{"formula": "MoTe2", "sg": "P-6m2", "case": "+3% biaxial strain in the (0001) plane", "xc": "RS-DDH", "computed band gap [eV]": 1.03, "measured": "unstrained MoTe2 (2H): band gap = 1.0 eV (indirect)"}
{"formula": "K2CaCdSb2", "sg": "P-4m2, tetragonal", "xc": "r²SCAN", "computed band gap [eV]": 1.12}
{"formula": "SnCdSe2", "sg": "Pmmn, orthorhombic", "xc": "sX-LDA", "computed band gap [eV]": 0.25}
{"formula": "RbKNb2O6", "sg": "I4mm, tetragonal", "xc": "DD-r²SCANH", "computed band gap [eV]": 3.54}
{"formula": "Rb2PdS2", "sg": "Immm, orthorhombic", "case": "ε_[100] = +0.5%, uniaxial", "xc": "PBEsol+DMFT", "computed band gap [eV]": 1.53}
{"formula": "Hf5SnSe12", "sg": "F222, orthorhombic", "xc": "AM05", "remark": "doubtful: the gap is so narrow that the bands may be crossed or inverted", "computed band gap [eV]": 0.04}
{"formula": "ZrRuNiIn", "sg": "F-43m, cubic", "xc": "HSE06", "computed band gap [eV]": 0.00}
{"formula": "LiHfIrPb", "sg": "F-43m, cubic", "xc": "LDA", "computed band gap [eV]": 1.07}
{"formula": "La2Ru4ZnSn3", "sg": "P-4m2, tetragonal", "case": "using the La2Ru4ZnGe3 cell parameters", "xc": "r²SCAN+SOC", "computed band gap [eV]": 0.00}
{"formula": "NaICl2", "sg": "P63/mmc", "xc": "HSE06", "computed band gap [eV]": 2.59}
{"formula": "CdHg2ZnSTe3", "sg": "Amm2, orthorhombic", "xc": "r²SCAN", "computed band gap [eV]": 0.00}
{"formula": "FrK3I4", "sg": "Cmmm, orthorhombic", "xc": "r²SCAN+SOC", "computed band gap [eV]": 3.98}